DFT results

Compound, Space group, System, Method, Result
β-Ba2TiO4, -, "Ca_Ba center (8-fold site), 1 in 8", DD-r2SCANH, theoretical largest energy gap near the Fermi level 6.853 eV; theoretical E_LUMO − E_HOMO 6.853 eV
Al3 As6 Ga4 In1 Sb2, "Cm, monoclinic", -, PET-MAD-S 1.6 (machine-learned potential), E_f -0.40 eV/atom
Mo1 Ni3, "P6_3/mmc, hexagonal", "neutral Vac_Mo center, 24-atom cell", DFT (LDA), N(E) within ~0.4 eV of EF 0.885 states/eV per atom
Mo2 S1 Se2 Te1, "R3m, rhombohedral", "As_Se center (site 2 of 2), 1 in 8", r2SCAN+rVV10, a-axis lattice constant 3.337 Å; lattice parameter c 38.75 Å; average distance from the dopant site to its 3 nearest neighbors 2.498 Å; lattice volume change on a per-atom basis -1.122 %